DFT results

According to DD-r2SCAN, a complex of a germanium substitutional on silicon and a carbon substitutional on silicon (Ge_Si–C_Si) in β-silicon nitride (charge-state-specific ground-state geometry) (remark: its two charges lie on unlike sites or axes; not checked against measurements) has a trap level E_t − E_v (0/-1) of 4.65 eV, a pressure coefficient of ε(0/-1) − E_V of 45 meV/GPa and a pressure coefficient of the depth of the (0/-1) charge transition level below the conduction band edge of -31 meV/GPa.

At the LAK on r2SCAN geometries level, an O atom (bonded to 1 Ga and 2 Zn; 2.98 Å from the defect) at interstitial H (charge -1; as H on metal; nearest metals Ga at 1.6 Å, Zn at 1.8 Å, Zn at 3.0 Å, Ga at 3.4 Å and Ga at 3.4 Å) in amorphous Ga-Zn oxide (Ga:Zn = 2:1) (remark: such values missed their lab check; a learned potential made the glass; usually not the lowest form at this charge) shows a ¹⁷O NMR quadrupolar coupling parameter C_Q of 4.86 MHz.

At the harmonic transition-state theory on RPBE//rev-vdW-DF2 level, cleavage of Si2H6* into SiH3SiH2* + H* on a CoSi2(111) slab terminated by Si and pre-covered by 1.8 PF3 per nm² (lateral cell area: 1.12 nm²) (remark: the barrier may be far too high, as the top wasn't joined to the reactant; no saddle, as the path falls straight to the products; the reactant is unbound in this method, so this means little) shows a log10 k_f(200 °C) in s⁻¹ of 6.9, a log10 k_f(300 °C) in s⁻¹ of 7.8 and a log10 k_f(400 °C) in s⁻¹ of 8.4.

According to DFT-r2SCAN, Tc on Si's site in alpha-quartz SiO2 [P3221] (net spin 3 μB at charge -2 and 4 μB at charge -3, in a metastable form at charge -2) (remark: an unsure charge correction; such values missed their lab check) has a 0 K emission peak width (FWHM) for capture of a VBM hole by the -3 charge state of 0.59 eV.

According to HISS, a complex of nitrogen in an interstitial position and a sulfur substitutional on carbon (N_i–S_C) in 4H-silicon carbide [P63mc, #186] (at a hexagonal (h) C lattice site, total spin moment 1 μB in the 0 charge state and 0 μB in the -1 charge state, a metastable rather than ground state in the -1 charge state) (remark: one charge is never the lowest (negative U); such values missed their lab check) has a vertical photoionization energy for electron emission from charge state -1 of 0.62 eV and an E_em^vert (h⁺ capture, initial q = -1) of 3.06 eV.

According to ωB97X-D3(BJ), the transition state of the gas-phase ligand metathesis of SiH2I2 with SiF4 yielding SiHFI2 and SiHF3 (on the singlet potential energy surface) has a length of the breaking Si–H bond of 1.69 Å, a breaking-bond Si-H MBO of 0.43, a length of the breaking Si–F bond of 1.81 Å, a breaking-bond Si-F MBO of 0.61, a length of the forming Si–F bond of 1.82 Å and a Mayer bond order of the developing silicon–fluorine bond of 0.61.

According to r2SCAN+rVV10, rock-salt Zn0.67Mg0.33O doped with 4.17 at.% Sr (cation basis) (relaxed lattice parameters and positions (zero stress), one Zn30Mg16Sr2O48 SQS, no configurational averaging) has an effective coordination number of oxygen of 5.8 and a mean bond distance of O to its bonded neighbours of 2.131 Å.

According to LAK ΔSCF on r2SCAN geometries, a hydroxyl's O at an O vacancy holding two H (charge +2) in amorphous oxide with a metal composition of In:Ga:Zn = 10:1:1 (remark: a learned potential made the glass; without the cell's charged background, about 0.2 eV higher per unit of positive charge; some sites include a lasting rearrangement of the glass) has an average O 1s chemical shift from the mean oxygen binding energy in the defect-free film (7 sites) of 1.70 eV, a lowest O 1s core-level shift among 7 sites, relative to the mean O 1s binding energy of the defect-free film of 1.26 eV and an O 1s core-level shift (CLS) from the mean O 1s BE of the defect-free film, maximum across 7 sites of 1.97 eV.

At the PBE0-D3(BJ)/SMD//B3LYP-D4 level, cleavage of the B–N bond between B(NH2)2 and NHB(NH2)2 by H3PO4 (aq), cluster model of BN (with 3 extra explicit water molecules and 1 M etchant, via an associative route) (remark: this method missed its lab check) shows a ΔG(INT3, adduct) vs. separated reactants at 25 °C of -42.5 kJ mol⁻¹, a Gibbs free energy of the fourth transition state (B-N bond cleavage) relative to the separated reactants at 25 °C of -9.4 kJ mol⁻¹ and a product-complex free energy at 25 °C, referenced to the free reactants of -105.1 kJ mol⁻¹.

At the DFT-HSE06 level, manganese at a substitutional site (Mn_Ge) in Ge (germanium) (at the measured lattice, charge -1, spin 2, about Cs symmetry, nucleus: Ge with 3 Ge at 2.43 to 2.45 Å and 1 Mn at 2.50 Å, 2.5 Å from the atom with the most spin) shows a net spin within the atom's Voronoi cell of -0.191 electrons, a s-orbital spin population in the atom's PAW sphere of -0.018 electrons, a p-orbital spin population in the atom's PAW sphere of -0.134 electrons and a d contribution to the site's PAW-sphere spin magnetisation of 0.007 electrons.

At the DFT (LDA) level, polar orthorhombic (Pca21) ZrO2 with Eu on 6.25% of the cation sites and compensating vacancies on 1.56% of the O sites (0 GPa, Zr30Eu2O63 quasirandom supercell, single configuration, single domain, 1-axis on the long axis, 3-axis on the polarization vector as defined from cubic fluorite) (remark: not checked against measurements) shows an elastic stiffness constant C44 of 71 GPa, an elastic stiffness constant C55 of 75 GPa and an elastic stiffness constant C66 of 111 GPa.

According to DFT-HSE06, diffusion of interstitial lithium in rhombohedral LAO [R-3c, #167] (path: the lowest for long-range travel, charge +1) (remark: not checked against measurements) has an activation energy for migration of 0.62 eV.

According to DFT-r2SCAN, an O atom (bonded to 1 In and 3 Zn; 2.78 Å from the defect) at interstitial H (charge +1; as a hydroxyl; nearest metals Zn at 2.2 Å, Zn at 2.4 Å, Zn at 2.4 Å, Zn at 2.5 Å and Zn at 3.2 Å) in amorphous oxide with a metal composition of In:Ga:Zn = 2:1:3 (remark: such values missed their lab check; a learned potential made the glass; includes a lasting rearrangement of the glass; the sign means little, as η is near 1) has a ¹⁷O NMR quadrupolar coupling parameter C_Q of -1.96 MHz and an asymmetry parameter η of the electric field gradient tensor of 0.92.

According to DFT-r2SCAN, an In atom (neighbours O at 2.02, 2.11, 2.17, 2.17 and 2.39 Å; nearest metal In at 3.14 Å; 4.36 Å from the defect) at an O vacancy with one H 3.4 Å away (charge 0; as H on metal; the missing O was bonded to 3 In and 1 Zn; the metals nearest to the vacant site are Ga at 1.7 Å, In at 1.8 Å, In at 2.3 Å, Zn at 2.9 Å and In at 3.6 Å) in amorphous oxide with a metal composition of In:Ga:Zn = 2:1:1 (remark: a learned potential made the glass; this form is never the stable one in HSE06) has a s-orbital spin population in the atom's PAW sphere of 0.004 electrons, a p-orbital spin population in the atom's PAW sphere of 0.001 electrons and a net spin of d character in the atom's projector augmented-wave sphere of 0.001 electrons.

According to HSE06 on r2SCAN geometries, a Zn atom (bonded to 4 O and 1 H; to 4 O without the defect; 2.03 Å from the defect) at interstitial H (charge -1; as H on metal; nearest metals Zn at 2.0 Å, In at 2.0 Å, Zn at 2.0 Å, Zn at 2.3 Å and Zn at 3.1 Å) in amorphous In-Zn-O with In:Zn = 2:1 (remark: such values missed their lab check; a learned potential made the glass; it may ionize in a larger cell; usually not the lowest form at this charge) has a C_Q(⁶⁷Zn) of 27.0 MHz.

According to PBEsol ΔSCF on r2SCAN+rVV10 geometries, a Si atom (bonded to 2 H and 2 N) of intact adsorbed SiH2(NHtBu)2 on clean Ru(0001) surface (adsorbed at an areal density of 0.63/nm²) (remark: not checked against measurements; at best metastable, as a reacted form is lower) has a core-level Si 2p3/2 binding-energy shift (relative to Si bonded to 2 H and 2 N in gaseous SiH2(NHtBu)2, after adding the adsorbate-free surface's work function) of -0.29 eV.